Computed values

Formula & Symmetry & System & Method & Calculated band gap [eV] & expt. \\
\hline
Au1 S2 Sb1 & P21/m & - & r²SCAN+rVV10 & 1.22 & - \\
La2 Te4 V1 & Imma & - & r²SCAN+rVV10 & 0.75 & - \\
Ba2GaF7 & C2/c & no spin & r²SCAN+U & 6.84 & - \\
Ag3 Ge1 O5 Sc1 & C2/m & - & r2SCAN & 0.27 & - \\
Cu2 Mo1 O5 & C2/m & - & r²SCAN+U & 1.74 & - \\
niobium(IV) oxide (NbO2) & P-1 & - & r²SCANh & 0.78 & NbO2 (I41/a): band gap = 0.88 eV \\
TaAs & P-6m2 & - & r2SCAN & 0.00 & - \\
Li2ZnF4 & Fd-3m & - & r²SCAN+U & 5.84 & - \\
calcite-type ScBO3 & R-3c & - & HSE06 & 6.30 & - \\
Bi2 Ca1 S6 Zr1 & P21/c & - & r2SCAN & 1.74 & - \\
Au1 Bi1 Rb2 & Cmcm & - & r2SCAN & 1.16 & - \\
RePdP2 & P-3m1 & - & r²SCAN+rVV10 & 0.00 & - \\
CoMoF7 & P-1 & - & HSE06+D3 & 1.81 & - \\
ScMgCCl & P63mc & - & r2SCAN & 2.48 & - \\
Zn2SiO4 & I-42d & - & HSE06 & 4.69 & Zn2SiO4 (willemite, R-3): band gap = 5.4 eV \\
As1 Au1 C1 & P-1 & - & r²SCAN+rVV10 & 0.00 & - \\
Fe3 O6 Rb1 Tl2 & P21 & - & HSE06 & 3.22 & - \\
Be1 P2 S6 & Fdd2 & - & TASK & 3.25 & - \\
Pd3Al2S6 & Im-3m & - & HSE06 & 0.68 & - \\
As1 Cl1 Te1 & P3c1 & - & HSE06 & 1.88 & - \\
Cu2 In1 & Fd-3m & - & r2SCAN & 0.00 & - \\
B8 C1 Ti5 & R-3m & - & r2SCAN & 0.00 & - \\
F4 Sn1 V1 & P21/c & - & r²SCAN+U+rVV10 & 0.71 & - \\
Ca3 Ge2 La1 Mn2 O12 & P-1 & - & HSE06 & 0.00 & - \\
MgZrN2 & R-3m & - & HSE06 & 2.04 & - \\
sodium fluoride (NaF) & P63/mmc & - & r2SCAN & 6.38 & NaF (NaCl structure, Fm-3m): band gap = 12.0 eV (approximate value) \\
C1 N2 Ti6 & P42/mnm & - & r2SCAN & 0.00 & - \\
Ca1 S4 Y2 & Cmmm & - & HSE06 & 1.25 & - \\
Al1 H6 Mn1 Na2 & Fm-3m & - & r2SCAN & 0.66 & - \\
hexagonal nickel monotelluride & - & - & HSE06 & 0.00 & - \\
O6 Ti1 V2 & Fdd2 & - & r²SCAN+U & 0.57 & - \\
Th3Ni3Bi4 & I-43d & - & r2SCAN & 0.89 & - \\